{"formula": "interstitial H in amorphous InGaZnO4 of low density (5.24 g/cm³)", "case": "charge -1, as a hydroxyl whose O is bonded to Ga at 1.85 Å, Zn at 2.04 Å, with the next O 1.81 Å from H", "xc": "r²SCAN", "remark": "a learned potential made the glass; this method's wavenumbers just missed their lab check", "O-H stretching frequency in the harmonic approximation [cm⁻¹]": 3358, "O-H bond length [Å]": 0.984, "QTAIM charge of H [e]": 0.62}